Crystal, Space group, System, Functional, Remark, E_form [eV/atom]
SrRuNi3O8, "R-3m, rhombohedral", -, SOGGA11, doubtful: it includes the strain energy of another functional's geometry, -0.9
BeMn3Te4, "P-4m2, tetragonal", -, PBEsol, not the ground state, 0.0
PdCrSe4, "P2/m, monoclinic", ferromagnetic, rev-vdW-DF2, -, -0.3
NbSn2S2Se4, "C2/m, monoclinic", -, r²SCAN+rVV10, -, -0.6
Nb4GeC3, "P63/mmc, hexagonal", -, PBEsol, -, -0.6
BaCuSn2, "Cmcm, orthorhombic", -, PBEsol, -, -0.5
LuHBrI, "P-3m1, trigonal", -, HSE06+D3(BJ), -, -1.7
Cd5ZnS5Se, "Cm, monoclinic", -, PET-OMat-S+D3(BJ) (machine-learned potential), -, -0.7
Na3V2MnO6, "P-1, triclinic", -, PBE+U, -, -2.2
CsGeSbI6, "P312, trigonal", -, r2SCAN, -, -0.8
MgRuIrSn, "F-43m, cubic", -, RPA@PBEsol, doubtful: it includes the strain energy of another functional's geometry, -0.3
PdS2Br6, "P-1, triclinic", -, r²SCAN+rVV10, doubtful: it includes the strain energy of another functional's geometry, -0.4